DFT results

[r²SCAN] monoclinic NiPd2Te4 (C2/m): magnetization M = 0.00 μ_B/atom